Calculated properties

compound, symmetry, method, result
Hf2NiGeSi, C2/m, r2SCAN meta-GGA, quadrupole coupling size (Ge) 37.4 MHz; highest NQR line (Ge) 6.19 MHz; field gradient Vzz (Si) 3.60 ×10²¹ V/m²; field gradient's asymmetry (Si) 0.33
Sr2Au2Zn, Immm, r2SCAN meta-GGA, quadrupole coupling size (Zn) 16.9 MHz; highest NQR line (Zn) 5.05 MHz
NbOICl2, C2, r²SCAN+rVV10, quadrupole coupling size (O) 1.05 MHz; highest NQR line (O) 0.297 MHz; field gradient Vzz (I) 21.5 ×10²¹ V/m²; field gradient's asymmetry (I) 0.82; quadrupole coupling size (I) 358 MHz; highest NQR line (I) 97.5 MHz
strontium selenogallate, I422, r²SCAN+rVV10, quadrupole coupling size (Ga) 5.24 MHz; highest NQR line (Ga) 2.97 MHz; field gradient Vzz (Se) -21.9 ×10²¹ V/m²; field gradient's asymmetry (Se) 0.37
ordered Ba0.2Ca0.8, I4/m, r2SCAN meta-GGA, quadrupole coupling size (Ca) 0.592 MHz; highest NQR line (Ca) 0.121 MHz
Y2HfTaN4, P2/m, r2SCAN meta-GGA, quadrupole coupling size (Ta) 228 MHz; highest NQR line (Ta) 46.5 MHz
CrMn2InN, P4/mmm, r2SCAN meta-GGA, quadrupole coupling size (Mn) 42.5 MHz; highest NQR line (Mn) 12.4 MHz; field gradient Vzz (In) 5.94 ×10²¹ V/m²; field gradient's asymmetry (In) 0.00; quadrupole coupling size (In) 111 MHz; highest NQR line (In) 18.5 MHz
CsVF6, R-3m, r2SCAN meta-GGA, quadrupole coupling size (V) 0.070 MHz; highest NQR line (V) 0.015 MHz; field gradient Vzz (F) 6.13 ×10²¹ V/m²; field gradient's asymmetry (F) 0.11
NiAl2Se4, R-3m, r²SCAN+rVV10, quadrupole coupling size (Al) 8.23 MHz; highest NQR line (Al) 2.47 MHz
BaCu(CO3)F2, P63/m, r²SCAN+U, quadrupole coupling size (O) 7.17 MHz; highest NQR line (O) 2.03 MHz; field gradient Vzz (F) 8.09 ×10²¹ V/m²; field gradient's asymmetry (F) 0.00
Ti2AuN MAX phase, -, r2SCAN meta-GGA, quadrupole coupling size (N) 0.153 MHz; highest NQR line (N) 0.115 MHz
KPdSb2, R3m, r²SCAN+rVV10, quadrupole coupling size (Pd) 20.5 MHz; highest NQR line (Pd) 6.16 MHz
Sr2LaCu9, R-3m, r2SCAN meta-GGA, quadrupole coupling size (La) 73.4 MHz; highest NQR line (La) 15.7 MHz
Zn2HfO4, C2/m, r2SCAN meta-GGA, quadrupole coupling size (Hf) 1542 MHz; highest NQR line (Hf) 326 MHz
SrInIrO6, P-31c, r2SCAN meta-GGA, quadrupole coupling size (In) 111 MHz; highest NQR line (In) 18.4 MHz; field gradient Vzz (O) 5.83 ×10²¹ V/m²; field gradient's asymmetry (O) 0.37; quadrupole coupling size (O) 3.61 MHz; highest NQR line (O) 1.06 MHz
MoMn4Ru, F-43m, r2SCAN meta-GGA, quadrupole coupling size (Mn) 7.61 MHz; highest NQR line (Mn) 2.03 MHz; field gradient Vzz (Ru) -2.43 ×10²¹ V/m²; field gradient's asymmetry (Ru) 0.86; quadrupole coupling size (Ru) 27.1 MHz; highest NQR line (Ru) 7.33 MHz